- rhombohedral YSc$_{2}$MgPt$_{4}$ in R-3m, No. 166: r²SCAN resistivity times mean free path along worst axis 12.1 ×10⁻¹⁶ Ω m²
- rhombohedral AgCrTe$_{2}$ in R3m, No. 160: r²SCAN+rVV10 electrons per atom (filled shells, Ag 4d) 9.9, band centre from the valence band top (filled shells, Ag 4d) -4.60 eV, electrons per atom (filled shells, Cr 3d) 4.8, band centre from the valence band top (filled shells, Cr 3d) -2.57 eV, electrons per atom (filled shells, Te 5s) 1.8, band centre from the valence band top (filled shells, Te 5s) -11.71 eV
- cubic Ba$_{3}$P$_{2}$ (tribarium diphosphide) in Ia-3, No. 206: r²SCAN+rVV10 bulk modulus 28 GPa
- monoclinic Cs$_{2}$KNpO$_{4}$ in P2/m, No. 10: r²SCAN energy above hull 46 meV/atom, cohesive energy 4.64 eV/atom, density 6.13 g/cm³, formation energy with spin-orbit coupling -2.409 eV/atom